[r2SCAN meta-GGA] nickel monosilicide (NiSi) in Pnma, orthorhombic, diffusion of interstitial phosphorus, stable configuration: substitutional P plus the Si it ejects, evaluated at the highest-energy saddle for three-dimensional diffusion, 4 Si and 5 Ni around P, host Si shifted out of lattice positions: nearest P–Si separation = 2.15 angstrom, nearest P–Ni separation = 2.16 angstrom, distance from P to the nearest ideal Si lattice site (vacant) = 1.48 angstrom